Computed values

At the LDA level, monoclinic Cd$_2$HgZnTe$_4$ in Pm shows a ΔH$_{mix}$ relative to Cd$_3$ZnTe$_4$ (Pm) and Hg$_3$ZnTe$_4$ (Pm) of 1.587 meV per atom.